{"compound": "Si: the Si(001) surface with 1 N and 1 H added, and 3 Si removed, structure 7ea3ee", "method": "PBEsol", "energy relative to the initial configuration [eV]": 1.08}